First-principles data

| formula | space group | system | theory | remark | result |
|---|---|---|---|---|---|
| CdZn₂Mg₃Cl₆ | No. 12 | - | r²SCAN | doubtful: it relaxed to a cell whose proportions differ from the given one's by over 8% | computed energy band gap 0.41 eV |
| Cd5Sn3Se8 | R-3m | +1.5% biaxial strain in the (0001) plane | HSE | - | density of electronic states g(E) within roughly 0.4 eV on either side of the Fermi level 0.121 states/eV per atom; E_strained − E_unstrained 3.213 meV/atom; average in-plane normal stress (+ tensile, − compressive) 1.376 GPa |